Calculated properties

Pca2₁ Hf0.5Zr0.5O2 with 6.25% Mg on cation sites, compensated by vacancies on 3.12% of O sites, (111) film, equibiaxial strain -2%, one SQS realization, cell contents Hf15Zr15Mg2O62 by r2SCAN+rVV10 -> mean Born effective charge of Mg 2.28 e, mean Born effective charge of Hf 5.17 e, mean Born effective charge of Zr 5.28 e, mean Born effective charge of O -2.60 e
tetragonal (P42/nmc) Hf0.75Zr0.25O2 with Mg on 3.12% of the cation sites and compensating vacancies on 1.56% of the O sites, stress-free, one quasi-random Hf23Zr8MgO63 cell by r2SCAN+rVV10 -> mean Born effective charge of Mg 2.29 e, mean Born effective charge of Hf 5.26 e, mean Born effective charge of Zr 5.34 e, mean Born effective charge of O -2.63 e